Calculated properties

Task: estimate the LDA result for orthorhombic HgZnSTe [I212121, #24] (+1.5% uniaxial strain along [001]).
Answer: volume 25.7 Å³/atom

Q: What does PBEsol give for orthorhombic BeSiN2 [Pna21] (+1.6% biaxial strain in the (001) plane)?
A: The static dielectric constant is 9.0.

Task: estimate the LDA result for YLaIrZn [F-43m].
Answer: density of states within about 0.2 eV of the Fermi level 0.573 states/eV per atom and mean Fermi velocity 5.507 10⁵ m/s

Task: estimate the r2SCAN result for rhombohedral Al2B5N6P [R3m, #160] (+3% biaxial strain in the (0001) plane, other dimensions held).
Answer: mean distance to the nearest neighbour 1.650 Å, shortest distance from P to its first shell of neighbours 1.856 Å and longest distance from P to its first shell of neighbours 1.966 Å

Q: What does r2SCAN give for monoclinic Au2AsPO8 [C2, #5] (remark: doubtful: two programs disagree under PBEsol)?
A: The lattice constant b is 5.786 Å and the mean distance from As to its 4 nearest neighbours is 1.698 Å.

Q: What does r2SCAN give for trigonal LaPtSbO6 [P312, #149]?
A: The lattice constant a is 5.273 Å, the lattice constant c is 5.214 Å, the density is 7.296 g/cm³ and the mean distance to the nearest neighbour is 2.050 Å.

Q: What does PBEsol give for Rb3KTe2 [P-4m2]?
A: The mean electron effective mass is 0.29 m_e.

Task: estimate the r2SCAN result for TlVBr6 [C2/m].
Answer: volume 33.6 Å³/atom